Simulation summary

We ran r2SCAN meta-GGA on Rb₂PdS₂ [#71] (+1% uniaxial strain along [100], other dimensions held) and found that its lowest optical phonon at the zone centre (negative if imaginary) is 56.99 cm⁻¹, its mean electronic relative permittivity is 5.119 and its long-wavelength refractive index (mean over directions) is 2.262.
We ran r2SCAN+rVV10 on MgMoSe₄ [#15] (-3% biaxial strain in the (010) plane) and found that its lowest optical phonon at the zone centre (negative if imaginary) is -50.80 cm⁻¹.